First-principles data

| compound | symmetry | functional | remark | result |
|---|---|---|---|---|
| strontium cadmium phosphide Sr2CdP2 | P3m1 | DFT-PBEsol | - | c33 38.04 GPa; c44 22.90 GPa; Hill-averaged Poisson ratio 0.257; polycrystalline longitudinal sound velocity 4.057 km s⁻¹; aggregate shear-wave velocity VS 2.321 km s⁻¹; Debye temperature from elastic constants 253.4 K |
| FeGaSn intermetallic | F-43m | PET-OMat-S (machine-learned potential) | not the ground state | heat of formation 0.11 eV atom⁻¹ |
| Mg2Zn4S2TeSe3 | C2 | DFT-r2SCAN | - | lowest zone-centre optic mode frequency (negative when imaginary) 61.97 1/cm; ε∞ (isotropic average) 5.586; static refractive index n(0) averaged over directions 2.364 |
| TiGeSi | Cmmm | MS0 | - | volume 15.0 A^3/atom |
| zinc aluminum tin oxide ZnAl2SnO6 | P-3m1 | SevenNet-0+D3(BJ) (machine-learned potential) | - | Hill shear modulus 49.05 GPa; aggregate Young's modulus Y (VRH) 122.2 GPa; c11 253.5 GPa; c12 106.6 GPa; c13 35.52 GPa; c33 61.41 GPa |
| Cu4Zn2Al intermetallic | I4/mmm | DFT-HSE06 | doubtful: it includes the strain energy of another functional's geometry | heat of formation -0.02 eV atom⁻¹ |
| CsCl-type SrTe | Pm-3m | rVV10 | without LO-TO splitting | ω_max(Γ) 74 1/cm |
| PtNi3 intermetallic | R-3m | DFT-PBEsol | - | DOS near EF (about ±0.2 eV) 1.586 states/eV per atom; average Fermi velocity 2.696 10⁵ m/s; DOS spin polarization near EF -76.73 %; largest atomic spin magnetic moment 0.737 Bohr magnetons |